Simulation summary

crystal; space group; case; functional; remark; result
Cl–Si(111) (one Si–Cl bond per top-layer atom); -; "F atom (bonded to Si of the surface; F-surface Si 1.64 Å) of reacted XeF2 (split into Xe (with no bond to the surface) and 2 × F (on Si)), surface coverage 0.87 nm⁻²"; r2SCAN on r2SCAN+rVV10 geometries; other products may be lower; "ground-state q_Bader(F) -0.90 e; F Bader charge (core-hole state, incl. hole charge) -0.11 e; Bader electron gain ΔN of the adsorbate in response to core ionization (overestimates the transferred charge) 0.17"
uncovered (111) face of platinum; -; "F atom (bonded to Pt of the surface; one of 2 alike) of reacted XeF2 (split into Xe (on Pt) and 2 × F (on Pt)), surface coverage 0.94 nm⁻²"; r2SCAN on r2SCAN+rVV10 geometries; other products may be lower; "ground-state q_Bader(F) -0.57 e; F Bader charge (core-hole state, incl. hole charge) 0.00 e; Bader electron gain ΔN of the adsorbate in response to core ionization (overestimates the transferred charge) 0.48"
amorphous Al2O3 with 7.2 F per nm²; -; "F atom (bonded to C; one of 2 alike) of intact adsorbed CF2, coverage 0.90 per nm²"; r2SCAN on r2SCAN+rVV10 geometries; "one small patch, and a learned potential made the glass; the surface is metastable, as it has a lower form; at best metastable, as a reacted form is lower; less sure, as electrons probably drifted into a level that the hole pulls down"; "F Bader charge (core-hole state, incl. hole charge) 0.07 e; Bader electron gain ΔN of the adsorbate in response to core ionization (overestimates the transferred charge) 0.44"
fluorinated (001)-oriented m-HfO2 slab with 7.6 bridge-bonded F atoms per nm²; -; "F atom (in F5Mo; bonded to Mo; F-Mo 1.85 Å) of reacted MoF6 (split into F5Mo (on Hf and O) and F (on Hf)), surface coverage 0.95 nm⁻²"; r2SCAN on r2SCAN+rVV10 geometries; "one of several forms of this termination; the surface is metastable, as it has a lower form; other products may be lower; less sure, as electrons probably drifted into a level that the hole pulls down"; "F Bader charge (core-hole state, incl. hole charge) 0.06 e; Bader electron gain ΔN of the adsorbate in response to core ionization (overestimates the transferred charge) 0.38"
Si-face 4H-SiC(0001) with 1 ML of H in on-top sites; -; "F atom (in ClF, which has no bond to the surface; bonded to Cl) of reacted ClF3 (split into ClF (with no bond to the surface) and 2 × F (on Si)), surface coverage 1.02 nm⁻²"; r2SCAN on r2SCAN+rVV10 geometries; "other products may be lower; less sure, as electrons probably drifted into a level that the hole pulls down; a charge-transfer final state, so the main line may lie higher"; "F Bader charge (core-hole state, incl. hole charge) 0.10 e; Bader electron gain ΔN of the adsorbate in response to core ionization (overestimates the transferred charge) 0.52"
wurtzite GaN; P63mc, #186; F at the N position paired with Be at the Ga position (FN–BeGa), charge +1, atom: F with 3 Ga at 2.10 to 2.15 Å and 1 Be at 2.60 Å, part of the defect; r2SCAN; -; F Bader charge q (ground state) -0.81 e
clean In2O3(111) (bixbyite, space group Ia-3); -; "F atom (in F5Mo; bonded to Mo; one of 2 alike) of reacted MoF6 (split into F5MoO (with O from the slab, on In) and F (on In)), surface coverage 0.56 nm⁻²"; r2SCAN on r2SCAN+rVV10 geometries; "other products may be lower; less sure, as electrons probably drifted into a level that the hole pulls down"; "F Bader charge (core-hole state, incl. hole charge) 0.06 e; Bader electron gain ΔN of the adsorbate in response to core ionization (overestimates the transferred charge) 0.44"
pristine (10-10)-oriented slab of wurtzite-phase ZnO; -; F atom (bonded to 2 Zn of the surface) of reacted NF3 (split into FN (on O) and 2 × F (on Zn)), surface coverage 0.75 nm⁻²; r2SCAN on r2SCAN+rVV10 geometries; other products may be lower; "ground-state q_Bader(F) -0.74 e; F Bader charge (core-hole state, incl. hole charge) -0.01 e; Bader electron gain ΔN of the adsorbate in response to core ionization (overestimates the transferred charge) 0.26"
bare, unpassivated (-111) surface of the monoclinic polymorph of ZrO2; -; "F atom (in CF; bonded to C) of reacted CF2 (split into CF (on O and Zr) and F (on Zr)), surface coverage 0.75 nm⁻²"; r2SCAN on r2SCAN+rVV10 geometries; other products may be lower; "ground-state q_Bader(F) -0.66 e; F Bader charge (core-hole state, incl. hole charge) 0.05 e; Bader electron gain ΔN of the adsorbate in response to core ionization (overestimates the transferred charge) 0.36"
F-covered AlN(0001) (3 F per 4 topmost Al); -; "surface F atom (bonded to Al; 0.1 Å below the adsorbate-free surface's top heavy atom; one of 2 alike) beside reacted SiH2Cl2 (split into ClH2Si (on Al and F) and Cl (on Al)), surface coverage 1.00 nm⁻²"; r2SCAN on r2SCAN+rVV10 geometries; "the slab has an unscreened polarization field; other products may be lower"; "ground-state q_Bader(F) -0.86 e; F Bader charge (core-hole state, incl. hole charge) -0.03 e; spread of initial-state F 1s binding-energy shifts over like sites (maximum minus minimum) 0.08 eV"